With DFT-PBEsol, we obtain for O15 Sb1 Sr5 Ta3 [P3m1, no. 156] (remark: doubtful: the cell and its end members may not have kept one structure) a formation energy referenced to the P-3m1 phases of Sr$_{5}$Ta$_{4}$O$_{15}$ and Sr$_{5}$Sb$_{4}$O$_{15}$ of -2.697 meV atom⁻¹.